According to HSE06 on r2SCAN geometries, a Ga atom (bonded to 4 O; 3.31 Å from the defect) at interstitial H (charge -1; as H on metal; nearest metals Zn at 1.6 Å, Zn at 1.8 Å, Zn at 3.1 Å, Zn at 3.2 Å and Ga at 3.3 Å) in amorphous Ga-Zn oxide (Ga:Zn = 1:5) (remark: such values missed their lab check; a learned potential made the glass; usually not the lowest form at this charge; the sign means little, as η is near 1) has a ⁷¹Ga quadrupolar coupling constant C_Q of 19.5 MHz.